DFT results

[DD-r²SCANH with spin-orbit coupling] Cu4TiTe4 in I-42m: offset of the lowest direct gap above the band gap computed with DD-r²SCANH = 0.24 eV
[DD-r²SCANH with spin-orbit coupling] tetragonal BaO2 in I4/mmm, #139: offset of the lowest direct gap above the band gap computed with DD-r²SCANH = 0.00 eV
[DD-r²SCANH with spin-orbit coupling] lanthanum palladium oxide (La2Pd2O5) in P4_2/m, #84: offset of the lowest direct gap above the band gap computed with DD-r²SCANH = 0.09 eV
[DD-r²SCANH with spin-orbit coupling] magnesium beryllium tin phosphide (MgBeSn2P4) in I-4, #82: offset of the lowest direct gap above the band gap computed with DD-r²SCANH = 0.08 eV
[DD-r²SCANH with spin-orbit coupling] zinc indium sulfide (ZnIn2S4) in R3m, #160: offset of the lowest direct gap above the band gap computed with DD-r²SCANH = 0.00 eV
[DD-r²SCANH with spin-orbit coupling] yttrium aluminum oxide (Y4Al4O11) in P1, #1: offset of the lowest direct gap above the band gap computed with DD-r²SCANH = 0.23 eV